Computed values

Within r²SCAN+rVV10, a full inhibitor layer of aniline (bound by aniline → aniline*) on Ir (111), bare (1.59 nm² surface unit cell, packing density 1.3 molecules/nm²) (remark: one more molecule would fit) is found to have a work function of 3.57 eV. The recoil ejection of SiF from the surface of α-cristobalite SiO2(101) with 4.9 F per nm² (kick along the outward normal to the group SiF as a whole, which has 3 Si-O bonds to the surface and whose Si lies 1.45 Å below the highest atom, 1.63 nm² cell at 0 K) was studied in r²SCAN molecular dynamics (remark: not checked against measurements), where its estimated asymptotic outward kinetic energy of SiF for an initial recoil energy of 24.24 eV equals 1.24 eV, its estimated asymptotic outward kinetic energy of SiF for an initial recoil energy of 25.63 eV equals 4.16 eV and its estimated asymptotic outward kinetic energy of SiF for an initial recoil energy of 28.65 eV equals 8.21 eV. Within r²SCAN + harmonic transition-state theory, host Si-O bond close to the interface of an amorphous HfO2 film on amorphous SiO2 (1.3 Å into the amorphous SiO2 from interface 1, total charge 0, reaction: Si-O + a free H atom → Si• + H-O) (remark: one path at one site in one model; the bonds that change differ from those named; the path may cross electronic states; an end point may not be fully relaxed; more than one step, with one saddle converged; only H's modes are counted; no tunnelling; not checked against measurements) is found to have a forward H/D kinetic isotope effect at 125 °C of 1.1 and a forward H/D kinetic isotope effect at 400 °C of 1.3. The reaction AlMe3 → AlMe2* + Me* (AlMe3 = trimethylaluminium) at a full inhibitor layer of butanethiol (bound by BuSH → C4H9S* + ½ H2; 5.7 per nm²) on Ru (0001), bare (supercell area of 1.57 nm²) was studied in r²SCAN+rVV10 (remark: not checked against measurements; the inhibitors move aside, over an unknown barrier), where its ΔE_r for forming the adsorbed products from the non-interacting reactants equals 0.08 eV. Within r²SCAN, the oxygen vacancy paired with sulfur on the oxygen site (V_O–S_O) in monoclinic HfO2 (+2 charge state, on the oxygen site with 3 hafnium neighbors between 2.04 and 2.14 Å) is found to have a Bader effective charge of an individual O atom at a distance of 4.0 Å from the defect center of -1.31 e, a Bader effective charge of an individual O atom at a distance of 4.1 Å from the defect center of -1.33 e and a Bader effective charge of an individual O atom at a distance of 5.5 Å from the defect center of -1.33 e. Within scalar-relativistic CCSD(T), a pair of neutral V atoms in vacuum (ΔE = E_pair − ΣE_atom, lowest electronic state identified) (remark: not checked against measurements) is found to have an interatomic potential energy U(r) at r = 1.2 Å of 14.49 eV, an interatomic potential energy U(r) at r = 1.3 Å of 6.482 eV, an interatomic potential energy U(r) at r = 1.4 Å of 1.680 eV, an interatomic potential energy U(r) at r = 1.5 Å of -0.592 eV and an interatomic potential energy U(r) at r = 1.6 Å of -1.636 eV. a free pair of neutral titanium and iodine atoms (ΔE = E_pair − ΣE_atom, lowest electronic state identified) was studied in scalar-relativistic r²SCAN (remark: not checked against measurements; r2SCAN's free Ti atom has a configuration that isn't the lowest in CCSD(T)), where its interatomic potential energy U(r) at r = 1.6 Å equals 15.91 eV, its interatomic potential energy U(r) at r = 1.8 Å equals 5.388 eV, its interatomic potential energy U(r) at r = 2 Å equals 0.191 eV, its interatomic potential energy U(r) at r = 2.2 Å equals -2.273 eV and its interatomic potential energy U(r) at r = 2.4 Å equals -3.285 eV. Y on N's site in free-standing monolayer h-BN was studied in HSE (remark: the same atoms are lower as another defect; not checked against measurements), where its formation energy when neutral (from hcp Y and N2 gas) equals 9.83 eV. A Si dangling bond (backed by three Si, a model of the Pb1 centre) with added SH near the interface of interface between Si4O5N2 and Si(001) (d_int = 1.1 Å (in Si, from interface #2)) was studied in HISS (remark: one site in one model; shallow levels aren't counted; a lower structure may be missing), where its defect charge stable across the Si bandgap equals 0.00 e. a bilayer of α-In2Se3 (fourfold side up) on α-In2Se3 (fourfold side down) in AbBcA BaCcB stacking (under a vertical pressure of 2 GPa, sites lettered from the bottom, anions in capitals) was studied in optB86b-vdW (remark: not checked against measurements; a layer's own planes slip at some shifts, so it may keep its form only by symmetry), where its valence-band maximum (VBM) vs. vacuum above the slab equals -5.024 eV and its conduction band minimum relative to the top vacuum level equals -4.655 eV. the gas-phase dissociative electron attachment e⁻ + Mo(vinyl)F5 → Mo(vinyl)F4 + F⁻ was studied in PBE0-D3(BJ)//ωB97X-D3(BJ) (remark: not checked against measurements), where its reaction threshold energy from thermochemistry at 0 K equals -0.20 eV. Within scalar-relativistic r²SCAN, an isolated pair of neutral B and Tc atoms (lowest electronic state found, relative to the separate atoms) (remark: not checked against measurements) is found to have an interatomic potential energy U(r) at r = 0.125 Å of 9915.9 eV, an interatomic potential energy U(r) at r = 0.15 Å of 7166.5 eV, an interatomic potential energy U(r) at r = 0.2 Å of 4204.4 eV, an interatomic potential energy U(r) at r = 0.25 Å of 2720.4 eV, an interatomic potential energy U(r) at r = 0.3 Å of 1815.6 eV and an interatomic potential energy U(r) at r = 0.35 Å of 1239.3 eV. Within HSE06-D3(BJ)//r²SCAN+rVV10, the etch step (*Si)(*SiH)2SiH + HBr(g) → (*Si)(*SiH)SiHBr + *SiH2 (HBr breaking the Si-Si chain bond) on Si(110), with one H on each top Si atom (1.25 nm² cell) (remark: not checked against measurements) is found to have an E_ads of the reactant (negative if bound) of -0.20 eV and an energy of the product state with respect to the non-interacting reactants of 0.01 eV. Within HSE06 + a hydrogenic model with r²SCAN's band mass, Ge on Zn's site in wurtzite ZnO [P63mc] (remark: the host's gap may be too narrow) is found to have a (+/2+) thermodynamic transition level above the valence band edge of 2.41 eV, a (+/2+) thermodynamic transition level below the conduction band edge of 0.13 eV, a (0/+) thermodynamic transition level above the valence band edge of 2.51 eV and a (0/+) thermodynamic transition level below the conduction band edge of 0.03 eV. Cu3Ti-type Cu3Sn (geometry optimized at the r²SCAN level, axis convention a < c < b) was studied in r²SCAN + Boltzmann transport with a constant mean free path (remark: not checked against measurements), where its transverse orbital magnetoresistance Δρ/ρ at Bλ = 100 T nm (averaged over three axes) equals 2.5 %, its transverse orbital magnetoresistance Δρ/ρ at Bλ = 1000 T nm (averaged over three axes) equals 48 %, its longitudinal orbital magnetoresistance Δρ/ρ at Bℓ = 100 T nm, averaged over three axes equals 1.2 % and its longitudinal orbital magnetoresistance Δρ/ρ at Bℓ = 1000 T nm, averaged over three axes equals 22 %. Pd_3 on TiN(111):NH, with NH in all sites of the next N layer (lowest in energy among the heaped or upright isomers) was studied in r²SCAN+rVV10 (remark: an idealized termination), where its minimum Pd–Pd distance within the cluster equals 2.51 Å, its d_min(H_surf) equals 2.11 Å, its Bader charge transfer from the cluster to the support (positive when the cluster loses electrons) equals -0.29 e, its μ_spin(cluster), Hirshfeld equals 1.0 μB and its cluster/support interaction energy with the isolated cluster kept at its adsorbed geometry (positive for attraction) equals 2.23 eV. Within r²SCAN-D4//ωB97X-D3(BJ), the gas-phase dissociation LaO(OH) → La(OH) + O (remark: not checked against measurements) is found to have a dissociation energy at 0 K of 7.28 eV. YNi4P2 [P42/mnm] (r2SCAN structure) was studied in r²SCAN with spin–orbit coupling + Boltzmann transport with a constant mean free path (remark: the same calculation in r2SCAN missed its lab check), where its effective carrier density derived from the magnitude of the averaged Hall coefficient at 295 K equals 2.16 ×10²² cm⁻³ and its Hall mobility per nm of mean free path at 295 K equals 1.69 cm2/V·s. the (431) twin boundary in C11b-structured MoSi2 was studied in GGA-PBEsol (remark: not checked against measurements), where its W_sep equals 3.52 J/m². BaTiO3 in the perovskite structure with 1 Y and 1 F substituting for Ti and O, respectively, per 8 f.u. (most favorable arrangement found, cell and ions relaxed, space group P1, pseudo-cubic axes with a ≤ b ≤ c, monodomain fixed-strain response at 0 K) was studied in GGA-PBEsol (remark: the same calculation in r2SCAN+rVV10 missed its lab check; the cell is polar, so this may be a frozen ferroelectric's response), where its large-signal ε_r (E ∥ a, ±1 MV/cm) equals 37.8, its ΔP_a at E = 1 MV/cm (stiffer polarity) equals 2.93 μC/cm2, its stored energy density at 1 MV/cm along a (stiffer field polarity) equals 1.43 J/cm³, its induced polarization along the a axis at 1 MV/cm for the softer field polarity equals 3.58 μC/cm2 and its volumetric energy density on charging to 1 MV cm⁻¹ in the dielectrically softer sense along a equals 1.87 J/cm³. Within optB88-vdW//rev-vdW-DF2, SiH2F_ads → SiHF_ads + H_ads on silicon-terminated Mo5Si3(110) (remark: the same calculation in rev-vdW-DF2 missed its lab check; the barrier may be too low, as DFT didn't follow the whole path) is found to have an activation energy from the adsorbed reactant of 0.68 eV. R3m InGaZnO4 with Ge substituted for 6.25% of the Ga atoms (7.7×10²⁰ cm⁻³) (layered Ga/Zn ordering, periodically repeated neutral impurities, r2SCAN lattice of the pure host crystal, spin-orbit coupling not included) was studied in TASK on r²SCAN geometries (remark: the same calculation in HSE06 missed its lab check), where its E_F relative to the VB edge equals 3.508 eV, its blue shift of the absorption edge equals 0.840 eV, its optical m* for n-type carriers equals 0.396 m₀ and its unscreened free-carrier plasma energy equals 1.63 eV. Interstitial iron (Fe_i) in beta-Si3N4 (net spin moment: 4 μB for charge +2, 3 μB for charge +1) was studied in r²SCAN (remark: such barriers missed their lab check, and real ones can be far lower), where its classical hole capture barrier at charge +1 from the configuration coordinate diagram equals 0.00 eV and its Marcus barrier for valence-band hole capture by the +1 charge state equals 0.00 eV. Within r²SCAN, ZrO2 (Pca2₁) ((001) film, +1% biaxial strain, single domain, axis 1 = long axis, axis 3 ∥ P (fluorite reference)) (remark: not checked against measurements) is found to have a C11 of 297 GPa, a C22 of 376 GPa, a C33 of 365 GPa, a C23 of 116 GPa, a C13 of 83 GPa and a C12 of 102 GPa. Within RPBE//rev-vdW-DF2, AlH3I* → AlH2I* + H* on the Al-terminated θ-CuAl2(001) surface (remark: this method puts whole depositions too far uphill) is found to have a reaction energy relative to isolated adsorbed species, without coadsorbate interactions of 0.27 eV. Within r²SCAN, a peroxide center from intrinsic hole trapping (q = +2) in low-density amorphous InGaZnO4 at 5.24 g/cc (on atoms within a few Å of an O site at the top of the valence band, originally bonded to Ga at 1.88 Å, Zn at 1.94 Å, In at 2.01 Å, Fermi level at the conduction band minimum, against the perfect film) (remark: a learned potential made the glass; not checked against measurements, and a related check on crystals missed; one site in one model; the holes would rather be in the valence band) is found to have a formation energy at charge +2 of 3.28 eV. A W atom (bonded to 6 Cl) of gaseous tungsten hexachloride (WCl6) (isolated molecule) was studied in r²SCAN on r²SCAN+rVV10 geometries, where its Bader charge on W in the ground state equals 2.50 e and its Bader charge of W with the core hole (hole charge included) equals 2.13 e. Within a collision-limit estimate on PBE0-D3(BJ), the gas-phase reaction NH2Br → NHBr + H (remark: not checked against measurements) is found to have an upper-bound log10 k(p→∞) at 200 °C, with k in s⁻¹ of -24.8, an upper-bound log10 k(p→∞) at 300 °C, with k in s⁻¹ of -17.5 and an upper-bound log10 k(p→∞) at 400 °C, with k in s⁻¹ of -12.4. The reaction Mo(MeCp)(CO)2(NO) → Mo(MeCp)(CO)(NO)* + CO (Mo(MeCp)(CO)2(NO) = dicarbonyl(methylcyclopentadienyl)(nitrosyl)molybdenum) at a full inhibitor layer of bis(dimethylamino)dimethylsilane (bound by SiMe2(NMe2)2 + H* → SiC4H12N* + C2H7N; 1.8 per nm²), less one molecule per cell, on a-Al2O3 with an OH site density of 7.2 sites/nm² (supercell area of 1.11 nm²) was studied in ωB97M-V//r²SCAN+rVV10 (remark: not checked against measurements; an unconfirmed saddle; one patch of a glass that a learned potential made; the slab has a lower form), where its transition-state energy relative to the separated reactants equals -0.07 eV, its activation energy E_a referenced to the adsorbed state equals 1.18 eV and its inhibitor-induced shift in transition-state energy (inhibited minus uninhibited surface, each at its best site) equals 0.12 eV. the gas-phase dissociative electron attachment e⁻ + SnCl3(OPh) → SnCl2(OPh) + Cl⁻ was studied in B2GP-PLYP-D3(BJ)//ωB97X-D3(BJ) (remark: not checked against measurements; spin-contaminated), where its reaction threshold energy from thermochemistry at 0 K equals -0.13 eV. Within r²SCAN, polar orthorhombic (Pca21) HfO2 with Mg on 9.38% of the cation sites and compensating vacancies on 4.69% of the O sites (stress-free, one quasi-random Hf29Mg3O61 cell) is found to have a mean static dielectric constant at fixed strain of 22.2, a κ along the long axis a (static, fixed strain) of 18.9, a static relative permittivity ε_r along the b axis at constant strain of 22.8 and a static dielectric constant along the polar c axis at fixed strain of 24.8. Within r²SCAN on r²SCAN+rVV10 geometries, a C atom (in C2H5O; bonded to 2 H, O and C) of reacted EtOH (split into C2H5O (on Ta) and H (on Ta)) on bare Ta(110) (coverage 0.81 per nm²) (remark: other products may be lower) is found to have a Bader charge on C in the ground state of 0.37 e, a Bader charge of C with the core hole (hole charge included) of -0.68 e and an adsorbate Bader electron gain in the core-hole state (overstates charge transfer) of 0.45.